Simulation summary

crystal  case  method  remark  result
HfO2 on GaN(0001)  N dangling bond (backed by three Ga) (charge 0; spin moment 1 μB; 1.2 Å into the GaN from the interface at the N face (000-1) of GaN; nearest its centre are N at 0.0 Å, Ga at 1.9 Å and Ga at 2.0 Å) in a stack  PBEsol on HSE06 geometries  atoms' shifts narrowly missed their lab check; one small model of the interface  defect-induced initial-state N 1s core-level shift for one atom 0.0 Å from the defect center 0.20 eV; defect-induced initial-state Ga 2p core-level shift for one atom 1.9 Å from the defect center -0.13 eV; defect-induced Ga 2p core-level binding energy shift (initial-state approximation, single atom at 2.0 Å from the defect centre, lower-valued of 2 groups there) -0.10 eV; initial-state ΔBE(Ga 2p) due to the defect (single atom, higher ΔBE of 2 site types 2.0 Å from defect center) -0.04 eV; defect-induced N 1s core-level binding energy shift (initial-state approximation, single atom at 3.0 Å from the defect centre, lower-valued of 2 groups there) 0.00 eV; initial-state ΔBE(N 1s) due to the defect (avg. of 2 atoms, higher ΔBE of 2 site types 3.0 Å from defect center) 0.10 eV
Si$_{3}$N$_{4}$ with an overlayer of SiO$_{2}$  O vacancy (charge 0; 0.3 Å into the amorphous Si3N4 from the interface; nearest its centre are Si at 1.2 Å, Si at 1.5 Å and O at 2.0 Å) in a stack  PBEsol on HSE06 geometries  atoms' shifts narrowly missed their lab check; one small model of the interface  defect-induced N 1s core-level binding energy shift (initial-state approximation, single atom at 2.8 Å from the defect centre, lower-valued of 2 groups there) -0.09 eV; initial-state ΔBE(N 1s) due to the defect (single atom, higher ΔBE of 2 site types 2.8 Å from defect center) 0.14 eV; defect-induced initial-state N 1s core-level shift for one atom 3.2 Å from the defect center 0.02 eV; defect-induced initial-state O 1s core-level shift for one atom 3.2 Å from the defect center 0.06 eV; defect-induced Si 2p XPS binding energy shift in the initial-state approximation for an atom located 3.5 Å from the center of the defect, ranked 3rd of the 3 types there in descending order of value -0.14 eV; defect-induced Si 2p BE shift without final-state effects (one atom 3.5 Å from the defect center, 2nd highest signed value of the 3 site types there) -0.06 eV